Simulation summary

Within HSE, Ru2CoAgAl4 intermetallic (R-3m) is found to have a density of states within about 0.4 eV of the Fermi energy of 0.296 states/eV per atom.
The (10-10) face of MgCd2Zn3S6 (magnesium cadmium zinc sulfide) (P31m) (5.9 Å slab) was studied in AM05, where its ionization potential equals 6.15 eV.